Calculated properties

When a doped GaAs layer (d = 1 µm, N = 1·10¹⁵ cm⁻³) is calculated with VASP (PBE), the reverse breakdown voltage is 24.0 V, the log₁₀ tunnelling current density at breakdown is 2.75 A/cm², the electron drift velocity at breakdown is 0.551 10⁷ cm/s and the field giving 10⁴ impact ionizations per hole per centimeter is 0.215 MV/cm.

When 1.4 µm of Al4AsSb3, doped to 1e15 cm⁻³ is calculated with VASP (PBE), the reverse breakdown voltage is 41.7 V, the log₁₀ tunnelling current density at breakdown is -14.7 A/cm², the electron drift velocity at breakdown is 0.571 10⁷ cm/s and the field giving 10⁴ impact ionizations per hole per centimeter is 0.365 MV/cm.

When a doped Al3InAs4 layer (d = 1.5 µm, N = 1·10¹⁵ cm⁻³) is calculated with VASP (PBE), the reverse breakdown voltage is 59.5 V, the log₁₀ tunnelling current density at breakdown is -12.7 A/cm² and the electron drift velocity at breakdown is 0.585 10⁷ cm/s.

When GaIn3P4 with a dopant density of 2.2 × 10¹⁶ cm⁻³ over a thickness of 1.4 µm is calculated with diode avalanche simulation with ionisation coefficients from HSE06-matched PBE bands and PBE phonons, the reverse breakdown voltage is 64.4 V.